hexagonal HfTiSi [P-62m, #189], (10-10) surface, 12.0 Å film by r2SCAN+SOC -> density of states within about 0.2 eV of the Fermi energy 0.841 states/eV per atom
tetragonal Y2Pt2Sn [P4/mbm, #127], (1 0 0) surface, 11.4 Å film by N12 (remark: doubtful: it includes the strain energy of another functional's geometry) -> E_surf 1.44 J/m²
Hf4Se [I-42d] by r²SCAN -> formation energy per atom -0.47 eV atom⁻¹
cubic TaNb5 [F-43m, #216] by RPA@r2SCAN -> ΔH_mix from the Fd-3m end members Nb and Ta -8.238 meV/atom
orthorhombic KGeNO [Pca21, #29], (1 0 0) surface, 11.5 Å film by HSE06 -> mean nearest-neighbor separation 1.976 angstrom, film thickness t from the outermost nuclear positions 10.05 angstrom, separation of the closest pair of atoms 1.701 angstrom
Cs6Li9S2Br13 [P1], middle pair by HSE06 -> d_min(S–S) 2.129 angstrom
tetragonal Pt4NiCu4 [I4/mmm, #139], (0 0 1) surface, 7.3 Å film by HSE06 -> workfunction 5.00 eV
monoclinic CaGa4O7 [C2/c, #15], C_O (site 1 of 4), 1 in 14 by PBEsol -> substitution energy 7.83 eV
AlB2-type chromium diboride [P6/mmm, #191], Ga_Cr, 1 in 8 by PET-OMat-S (machine-learned potential) -> substitution energy 3.60 eV
tetragonal PtPd3Ge2Si2 [P4mm, #99] by PBEsol -> cell volume per atom 14.8 Å³ per atom
trigonal AuCu2InSn4 [P-3m1, #164], (11-20) surface, 10.8 Å film by HSE03 -> density of states within about 0.2 eV of the Fermi energy 0.375 states/eV per atom
trigonal Sc3Ru2Pt [P-3m1, #164], Ni_Pt, 1 in 6 by HSE06 -> density of states within about 0.4 eV of the Fermi energy 0.335 states/eV per atom